crystal & symmetry & system & functional & remark & result \\
\hline
aqueous conversion of [Fe(NH3)2(OH)(H2O)3]²⁺ (octahedral, sextet) to [Fe(NH3)2(OH)(H2O)2]²⁺ (trigonal bipyramidal, sextet) & - & balanced by liquid water & PBE0-D3(BJ)/SMD//B3LYP-D4 with no outer waters & not checked against measurements & ΔG° at 25 °C 18.9 kJ mol⁻¹ \\
one hydrogen atom incorporated on the nickel sublattice of NiAl at 2.1 Å below the Al/Ni-terminated (110) face & - & H sits at the side of the vacancy, whose formation is included & BEEF-vdW on rescaled rev-vdW-DF2 geometries & the same calculation in rev-vdW-DF2 missed its lab check on pure metals & substitution energy (H taken from gaseous ½ H2, Ni returned to ferromagnetic solid Ni) 1.66 eV; seg. energy (ref. like site at depth 4.2 Å, negative favors this site) -0.06 eV \\
CaPtGe & Pnma & r2SCAN structure, axes b < a < c & LAK & - & areal ballistic conductance for transport normal to the (111) plane 0.458 ×10¹⁵ S/m² \\
amorphous Ga-Zn oxide (Ga:Zn = 1:1) & - & Ga atom (bonded to 4 O; 3.76 Å from the defect) at interstitial H (charge -1; as H on metal; nearest metals Zn at 1.7 Å, Zn at 1.9 Å, Ga at 2.4 Å, Ga at 3.2 Å and Zn at 3.3 Å) & r²SCAN & not checked against measurements; a learned potential made the glass; usually not the lowest form at this charge; without the cell's charged background, about 0.2 eV higher per unit of positive charge; with the core hole its sign may differ & initial-state chemical shift of the Ga 1s binding energy from its mean in the defect-free film 0.30 eV; Ga 1s binding energy shift in the initial-state approximation, relative to the same atom without the defect -0.01 eV \\
Sc-doped layered hexagonal AlN (8.33% of cation sites, layers held flat) & - & clamped to the wurtzite phase's (0001) plane at +2% biaxial strain, one quasi-random Al44Sc4N48 cell & r2SCAN+rVV10 & - & V/N$_{cation}$ 19.21 Å3; c/a axial ratio 1.348; half the trace of the in-plane stress tensor (tensile positive) -19.5 GPa \\
surface reaction SiIN(C(CH$_3$)(NCH$_3$))(CH$_3$)(ads) → Me-amd(ads) + SiI(ads) on NiSi(111) (Ni/Si termination) & - & Me-amd: N,N'-dimethylacetamidinate & RPBE//rev-vdW-DF2 & the surface itself rearranges; a lower path, on which other bonds change too, may exist & activation energy from the adsorbed reactant 0.57 eV \\
amorphous In-Ga-Zn oxide (In:Ga:Zn = 2:1:2) & - & O vacancy holding two H (charge +1; as two H on metals; the missing O was bonded to 3 In and 1 Zn; nearest metals In at 2.0 Å, Zn at 2.1 Å, In at 2.3 Å, In at 2.5 Å and Zn at 3.6 Å) & LAK on r2SCAN geometries & not checked against measurements; a learned potential made the glass; the structure isn't a minimum in HSE06; this form is never the stable one in HSE06 & In, Ga and H hyperfine-induced ESR width (SD of the full spectrum about its centre) 26.9 mT; standard deviation of the full EPR spectrum due to In, Ga and H hyperfine splittings excluding the largest-contributing nucleus 17.6 mT; spin PR (fraction of the ~160-atom supercell) 0.054 \\
the gas-phase dissociation 4-MeC6H4NH2 → C7H7 (SMILES Cc1cc[c]cc1) + NH2 & - & parent molecule: 4-methylaniline & B2GP-PLYP-D3(BJ)//ωB97X-D3(BJ) & not checked against measurements & BDE(0 K) 4.44 eV \\
hydroxylated monoclinic HfO$_2$($\bar{1}$11) surface (2.3 terminal OH/nm², 2.3 bridging OH/nm²) & - & O atom (bonded to H and C; accepting an H bond from O) of intact adsorbed hexafluoroacetylacetone (enol), coverage 0.76 per nm² & PBEsol ΔSCF on r2SCAN+rVV10 geometries & its lab check passed, but had no case like this; at best metastable, as a reacted form is lower; a bond of the surface opens & binding energy E$_b$ of the oxygen 1s level with respect to the vacuum level of the surface without adsorbates (calibrated to one measured line) 538.72 eV; binding energy offset of the oxygen 1s photoemission peak from the substrate's own peak 3.38 eV \\
gas-phase reaction V(NMe2)4 → VH(NMe2)3 + MeN=CH2 & - & - & PBE0-D3(BJ) & - & absolute value of the TS imaginary frequency 197 cm^-1; transition-state C-H bond length (bond being broken) 1.875 angstrom; transition-state V-N bond length (bond being broken) 2.404 angstrom; V-H distance of the forming bond at the TS 1.725 angstrom \\
clean Ge(100)-p(2×2) surface with asymmetric dimers & - & O atom (bonded to H and C, and to Ge of the surface) of intact adsorbed EtOH, coverage 0.78 per nm² & r2SCAN ΔSCF on r2SCAN+rVV10 geometries & not checked against measurements & core-level O 1s binding-energy shift (relative to O bonded to H and C in gaseous EtOH) 0.07 eV; initial-state part of the O 1s shift (relative to O bonded to H and C in gaseous EtOH) 2.94 eV; final-state (screening) part of the O 1s shift (relative to O bonded to H and C in gaseous EtOH) -2.87 eV \\
isolated Ru adatom on a pseudomorphic Zn monolayer on Cu(100) & - & - & r2SCAN+rVV10 & functionals disagree on its spin; the added element's arrangement is assumed & d$_{TS}$(ad–Zn), shortest, lowest-barrier hop 2.36 angstrom; h$_{TS}$ of the easiest hop (zero at the clean surface's outermost atom) 1.78 angstrom; Bader charge at the saddle point of the lowest-barrier hop -0.24 e; Hirshfeld spin moment (absolute value) of the diffusing adatom at the top of the lowest hopping barrier 1.73 μ_B \\